DFT results

- gas-phase reaction Sn(triaz)2 → Sn(triaz) + triaz, triaz: 1,3-diisopropyltriazenido: PBE0-D3(BJ) shortest Sn-N distance to the leaving ligand in the reactant 2.200 Å, longest Sn-N contact to the leaving ligand before dissociation, in the reactant 2.390 Å, cumulative Wiberg-Mayer bond order of the leaving ligand to the remaining fragment 0.99, atoms-in-molecules (AIM) charge on the leaving ligand in the reactant -0.61 e, De to unrelaxed fragments 329 kJ mol⁻¹
- α-cristobalite SiO2(101) with 4.9 single silanols per nm², reaction O-SiH(NMe2)2* + N2O → O-Si(NMe2)2(OH)* + N2 (oxidant's insertion; following O-H* + SiH(NMe2)3 → O-SiH(NMe2)2* + HNMe2; the grafted Si is bonded to one O of the surface), 1.63 nm² cell: transition-state theory on ωB97M-V//r2SCAN+rVV10 (remark: not checked against measurements) log10 of the number of barrier crossings per second per free site from the gas at 1 Torr, 100 °C -22.1, log10 of the number of barrier crossings per second per free site from the gas at 1 Torr, 200 °C -16.7, log10 of the number of barrier crossings per second per free site from the gas at 1 Torr, 300 °C -13.2, log10 of the number of barrier crossings per second per free site from the gas at 1 Torr, 400 °C -10.7, log10 of the surface reaction rate constant in s⁻¹, starting from the adsorbed state, at 100 °C -17.0, log10 of the surface reaction rate constant in s⁻¹, starting from the adsorbed state, at 200 °C -10.7